Calculated properties

At the DFT (r2SCAN) level, Bi2 Ca1 Mg2 (P-3m1) (remark: doubtful) shows an electron effective mass m* of 0.30 m_e.
According to GLLB-SC, ferroelectric LiTaO3 (R3c) (remark: doubtful) has an electron effective mass m* of 1.24 m_e.